We ran scalar-relativistic r²SCAN on an isolated pair of neutral He and Mn atoms (lowest electronic state found, relative to the separate atoms) (remark: not checked against measurements) and found that its E_int at R = 0.25 Å is 749.9 eV, its E_int at R = 0.3 Å is 493.9 eV, its E_int at R = 0.35 Å is 335.6 eV, its E_int at R = 0.4 Å is 234.9 eV, its E_int at R = 0.45 Å is 169.3 eV and its E_int at R = 0.5 Å is 125.3 eV.

We ran scalar-relativistic ωB97M-V on an isolated neutral Mn–Au atom pair (ΔE = E_pair − ΣE_atom, lowest electronic state identified) (remark: not checked against measurements) and found that its E_int at R = 2.2 Å is -1.064 eV.

We ran scalar-relativistic CCSD(T) on an isolated pair of neutral Mn and Tl atoms (lowest electronic state found, relative to the separate atoms) (remark: not checked against measurements; lacks spin-orbit coupling, which matters here) and found that its E_int at R = 1 Å is 184.9 eV, its E_int at R = 1.1 Å is 122.7 eV, its E_int at R = 1.2 Å is 82.87 eV, its E_int at R = 1.3 Å is 56.32 eV, its E_int at R = 1.4 Å is 38.59 eV and its E_int at R = 1.5 Å is 25.85 eV.

When an isolated neutral Cl–Fe atom pair (ΔE = E_pair − ΣE_atom, lowest electronic state identified) is calculated with scalar-relativistic PBE0 (remark: not checked against measurements), the E_int at R = 1.8 Å is -2.534 eV.